DFT results

Within GGA-PBEsol, Al3InN3Sb (Cm) (remark: without LO-TO splitting) is found to have a top optical phonon of 796 cm-1.

Within PBEsol+SOC, AlMn4C2As (P-6m2) (no spin) is found to have a density of states within about 0.2 eV of the Fermi level of 1.110 states/eV per atom.

La2SbSe (Fd-3m) was studied in TM (remark: doubtful: it includes the strain energy of another functional's geometry), where its energy of formation equals -1.70 eV/atom.

Within HSE06 hybrid DFT, HgAu2SiSSe3 (Cm) (remark: doubtful: it relaxed to a cell whose proportions differ from the given one's by over 8%) is found to have an energy of formation of -0.24 eV/atom.

C29H23OP (Cc) (at 2 GPa) was studied in HSE06+D3(BJ) (remark: doubtful: the cell isn't fully relaxed), where its lowest optical phonon at the zone centre (negative if imaginary) equals 38.57 cm⁻¹.

Within GGA-PBEsol, PtMnFe2 (Fm-3m) is found to have a volume of 12.5 Å³/atom.

Within HSE06 hybrid DFT, MoSrTeO6 (P312) is found to have a lowest optical phonon at the zone centre (negative if imaginary) of -256.2 cm⁻¹.

Within BEEF-vdW, orthorhombic Cu2GeSe3 (Imm2) (+2.25% uniaxial strain along [010]) is found to have a density of states within about 0.2 eV of the Fermi level of 0.141 states/eV per atom.